r²SCAN predicts that Al3KMgO12Si2Ti (space group No. 5) has a formation enthalpy of -3.13 eV atom⁻¹.
r²SCAN+rVV10 predicts that AgCd15Hg11Se6Te20 (space group No. 160) (spin polarization neglected) has a formation enthalpy of -0.35 eV atom⁻¹.
r²SCAN predicts that CaGa4Rh8Sc3 (space group No. 221) has a formation enthalpy of -0.91 eV atom⁻¹.
As measured, In2O3 (Ia-3) has a formation enthalpy of -930.9 kJ/mol (298 K). r²SCAN gives In2O3 (space group No. 62) a formation enthalpy of -1.75 eV atom⁻¹.
r²SCAN predicts that AgAsCu2Te4 (space group No. 121) has a formation enthalpy of -0.05 eV atom⁻¹.
Experimentally, Ni2O4Si (Fd-3m) has a formation enthalpy of -328 kcal/mol (spinel, 298 K). B3LYP gives Ni2O4Si (space group No. 227) a formation enthalpy of -2.10 eV atom⁻¹.
r²SCAN+rVV10 gives F16O16P7RuTl8 (space group No. 38) a formation enthalpy of -2.18 eV atom⁻¹.
r²SCAN+rVV10 gives AgI2Tl (space group No. 140) a formation enthalpy of -0.51 eV atom⁻¹.
r²SCAN predicts that Na2O7Ru2 (space group No. 46) has a formation enthalpy of -1.10 eV atom⁻¹.
r²SCAN predicts that As2Ca8S5 (space group No. 12) has a formation enthalpy of -2.07 eV atom⁻¹.
r²SCAN+U predicts that Li2O6SnV2 (space group No. 62) has a formation enthalpy of -2.31 eV atom⁻¹.
r²SCAN predicts that AsCoFe2 (space group No. 216) has a formation enthalpy of -0.01 eV atom⁻¹.
r²SCAN gives CsCu2NbO4 (space group No. 140) a formation enthalpy of -1.78 eV atom⁻¹.
r²SCAN+rVV10 predicts that Li2Se2Zn (space group No. 137) has a formation enthalpy of -1.09 eV atom⁻¹.
HSE06+D3 gives Al2Cl8Hg3I16Sn6 (space group No. 2) a formation enthalpy of -0.77 eV atom⁻¹.
vdW-DF-cx predicts that ClEr3O3Se (space group No. 129) has a formation enthalpy of -3.25 eV atom⁻¹.